Simulation summary

amorphous Al$_{2}$O$_{3}$ sandwiched between Mo(110) electrodes with 6.2 additional O atoms/nm², Mo atom (bonded to 1 C at 2.18 Å, 1 O at 2.47 Å and 6 Mo at 2.54 to 3.19 Å; bonded to the added C; in the electrode's outer plane) at interstitial C (in the electrode's outer plane) in a stack by PBEsol ΔSCF on r2SCAN geometries (remark: atoms' shifts narrowly missed their lab check; one small model of the interface; the stack has a lower, rebuilt form; includes a wider rearrangement of the stack) -> change in the same atom's Mo 3d binding energy on introducing the defect -0.08 eV, Mo 3d initial-state shift referenced to the same atom without the defect -0.08 eV, ΔE$_{B}$^final(Mo 3d), screening term only, vs. the same atom without the defect 0.00 eV
2H-molybdenum disulphide, Cl$_\text{S}$-V$_\text{Mo}$ associate, 2H polytype, at the measured lattice, charge -3, atom: Mo with 5 S at 2.34 to 2.40 Å and 1 Cl at 2.45 Å, 2.5 Å from the defect by r2SCAN ΔSCF (remark: such values missed their lab check, which had only other elements) -> Mo 3d core-level shift relative to the perfect crystal -1.25 eV, initial-state contribution to the Mo 3d core-level shift relative to the perfect crystal -1.11 eV, final-state term of the Mo 3d CLS (referenced to the defect-free bulk) -0.14 eV